Computed values

## monoclinic ZrO2, Sc_Zr-Cl_O, most favourable atomic arrangement for each defect charge
DD-r²SCAN results
remark: not checked against measurements
lowest of the three principal elastic dipole components, charge +2, Fermi level pinned to the VBM (positive = lattice dilation): 4.8 eV
intermediate principal component of the defect elastic dipole in charge state +2, Fermi energy at the valence-band maximum, positive for a defect that expands the host: 6.3 eV
largest principal value of the elastic dipole tensor in charge state +2 with the Fermi level at the VBM (positive for lattice expansion): 13.2 eV

## zinc-blende GeSi (space group F-43m), Rh on Ge's site, ordered model, neutral, 1 unpaired electron
GGA-PBEsol results
remark: rough, as its electronic state depends on the k-points
on-site spring constant k_min of rhodium in the most compliant direction: 14.1 eV/Å²
Rh self-force constant in the principal direction of intermediate stiffness: 14.1 eV/Å²
largest eigenvalue of the on-site force-constant matrix of Rh: 16.6 eV/Å²

## gas-phase protolysis NbH3Cp2 + HCOOH → NbH2(HCOO)Cp2 + H2
r²SCAN-D4//ωB97X-D3(BJ) results
remark: the same calculation in ωB97M-V missed its lab check on activation energies
activation enthalpy at 298 K relative to the separated reactants on the singlet surface: 80.8 kJ/mol

## Si3H8* on Si-terminated TaSi2(10-12) precovered by CH3O* at 7.9 nm⁻², 1.53 nm² of surface per periodic cell
optB88-vdW//rev-vdW-DF2 results
remark: the layer has a lower arrangement that the search missed; the search may have missed a lower arrangement of the layer; may include a further rebuilding of the surface; a rough estimate, and no saddle; the path's top lies elsewhere
energy for the molecule to squeeze through the adlayer, with the gas-phase molecule as zero: 2.00 eV

## pristine (111) facet of Ag, ordered monolayer of the phosphonic acid C12H27O3P (R-PO(OH)2 → RPO3* + H2, R = dodecyl), 3.97 molecules per square nanometre, with 2 in the computational cell
optB88-vdW on rev-vdW-DF2 geometries results
remark: not checked against measurements; noisy by about 0.05 eV
work function of the bare surface: 4.81 eV

## c-BN, Ag_i
G0W0 from r²SCAN + r²SCAN relaxation energies results
remark: a lower state may be missing; not converged with the cell's size; less sure for a partly filled d or f shell; the host's gap may be too narrow; the guest may have taken a host atom's site; not checked against measurements
charge-state transition level (-/+) referenced to the VBM: 3.31 eV

## F interstitial near the amorphous HfO2/amorphous In3GaZn2O8 interface, site in a-HfO2 at 0.6 Å from interface no. 2, coordinated by 1 Hf in the +1 state and by 2 Hf in the -1 state
TASK results
remark: one site in one model; a metastable level in HSE06; includes a wider rearrangement of the stack; not converged with the cell's size; the same calculation in HSE06 missed its lab check
(0/-1) charge transition level above the VBM of amorphous In3GaZn2O8: 0.21 eV

## HfB2 (space group P6/mmm, hexagonal), C bound to the B vacancy
r²SCAN results
remark: not checked against measurements
log₁₀(N_vac/N_host) for a trapped C fraction of 0.5 at T = 100 °C: -83.1
log₁₀(N_vac/N_host) for a trapped C fraction of 0.5 at T = 400 °C: -46.2
log₁₀(N_vac/N_host) for a trapped C fraction of 0.5 at T = 800 °C: -29.1